At the PBE0@PBE level, a 2D form of Bi3AsSe6 (uniaxial Δa/a_0 = +2.4%, with a the shortest lattice vector) (remark: doubtful) shows an electron affinity of 4.89 eV.

At the HSE06@PBE level, a 2D form of GeBiSbTe4 (in-plane uniaxial ε = +4%, ⊥ shortest lattice translation) shows an electron affinity of 4.35 eV.

At the GGA-PBE level, a 2D form of TaNbSe2S2I4 (+3% in-plane uniaxial strain perpendicular to the shortest lattice vector, other dimensions fixed) shows an electron affinity of 3.64 eV.

At the GGA-PBEsol level, a sheet of HfSSe (+0.8% biaxial strain in its plane) shows an electron affinity of 5.02 eV.

At the GGA-PBE level, a 2D form of MnPS3 (ε_biax = +1.5% in plane) shows an electron affinity of 5.16 eV.

At the LDA level, a sheet of CoCrCl6 shows an electron affinity of 5.45 eV.

At the GGA-PBEsol level, a 2D form of CdSn3O4 (remark: doubtful) shows an electron affinity of 2.69 eV.

According to GGA-PBE, a 2D form of Bi2S3 has an electron affinity of 5.36 eV.

At the HSE level, a sheet of MgSnBr6 shows an electron affinity of 5.08 eV.

At the PBE+D3(BJ) level, a sheet of CuTe2Br (on the lattice of CuTe2Cl) shows an electron affinity of 4.09 eV.

According to GGA-PBE, a 2D form of SnGeS4 (constrained to the SnGeSe4 lattice) has an electron affinity of 5.86 eV.

According to HSE, a sheet of HfSnS2Se2 (+1% uniaxial strain in its plane, at right angles to a shortest lattice vector) (remark: doubtful) has an electron affinity of 6.11 eV.

At the GGA-PBEsol level, a sheet of BiSbTe3 shows an electron affinity of 4.40 eV.

According to revTPSS, a 2D form of GaTe has an electron affinity of 3.75 eV.

At the r²SCAN level, a 2D form of Hf2Se3S shows an electron affinity of 5.03 eV.

At the PBE+SOC level, a 2D form of SnSSe (ε_biax = +1.5% in plane) (remark: doubtful) shows an electron affinity of 5.18 eV.

At the HSE06@PBE level, a 2D form of GaN shows an electron affinity of 2.79 eV.

According to LDA, a 2D form of MoSSe (in-plane uniaxial ε = -0.8%, ⊥ shortest lattice translation) (remark: doubtful) has an electron affinity of 4.50 eV.

At the HSE06@PBE level, a 2D form of WTe2 shows an electron affinity of 3.40 eV.

According to GGA-PBEsol, a 2D form of Ga3P2N has an electron affinity of 3.70 eV.

At the SCAN level, a 2D form of InTe shows an electron affinity of 4.05 eV.

According to HSE, a 2D form of CuGaBr4 has an electron affinity of 4.37 eV.

At the GGA-PBEsol level, a 2D form of TeMoO6 (ε_biax = +3% in plane) (remark: doubtful) shows an electron affinity of 7.52 eV.

According to LDA, a 2D form of AgCrP2Se6 (+3.6% in-plane uniaxial strain perpendicular to the shortest lattice vector, other dimensions fixed) has an electron affinity of 4.76 eV.

According to r²SCAN, a 2D form of Sc2Sb2SeS3Te2 (remark: doubtful) has an electron affinity of 4.67 eV.

According to r²SCAN, a 2D form of ZrTe2O8 (constrained to the ZrMo2O8 lattice) has an electron affinity of 6.17 eV.

According to HSE, a sheet of Al2TeSe (on the lattice of Ga2TeSe) (remark: doubtful) has an electron affinity of 3.44 eV.

According to LDA, a 2D form of Hf2TeSeS2 (remark: doubtful) has an electron affinity of 5.21 eV.

According to LDA, a 2D form of Ga3As2N (constrained to the Ga3P2N lattice) has an electron affinity of 3.91 eV.

At the r²SCAN level, a 2D form of Pb2Sn2I7Br (ε_biax = +1% in plane) (remark: doubtful) shows an electron affinity of 3.96 eV.

At the LAK level, a 2D form of HgGeBr5Cl (remark: doubtful) shows an electron affinity of 5.14 eV.

At the rSCAN level, a sheet of SnSe shows an electron affinity of 3.32 eV.